Computed values

formula	symmetry	theory	bulk modulus [GPa]
tetragonal BaSr4Zn	P4/mmm	PET-OMAD-S (machine-learned potential)	13
orthorhombic Cs2RbMnO4	Imm2	PBEsol	24
WPd12Sn3	P4/mmm	PBEsol	192
hexagonal Hf2W2C3Si	P63/mmc	MACE-MPA-0 (machine-learned potential)	245
Sr3CaS4	Cmmm	GAM	49
cubic Ta12Sn3Au	Fm-3	PBEsol	198
LiLuRhSb	Imm2	PBEsol	113
Ta3Ag2	Fmmm	r2SCAN	172